Formula & Space group & Functional & Formation energy from the elements [eV atom⁻¹] \\
\hline
Ge3Si5C8 & P3m1 & rev-vdW-DF2 & 0.49 \\